Calculated properties

* MgO6Si2Zn in Cm, #8: MACE-MPA-0 (machine-learned potential) (remark: doubtful: the cell and its end members may not have kept one structure) energy of mixing from MgSiO3 and ZnSiO3 in the C2/m structure 7.486 meV/atom